First-principles data

Calculations on intermetallic CsBi₂ [Fd3̄m] with PBE+SOC (remark: doubtful) yield an average DOS within approximately ±0.2 eV of the Fermi level of 0.553 states/eV per atom.